Simulation summary

RPBE predicts that P atom migration along the coincidence-matched Rh(111)/TiN(111) heterointerface with N-terminated TiN (domain-matched at 16:13 surface unit cells, 13.9° twist, TiN carrying strains of -0.4% and -0.4%) (remark: the same calculation in r2SCAN missed its lab check; an idealized interface) has a vacancy-mediated migration barrier of substitutional P on Rh sites along [-101], as an P–vacancy pair of 1.19 eV and a vacancy-mediated migration barrier of substitutional P on Rh sites along [1-21], as an P–vacancy pair of 1.19 eV.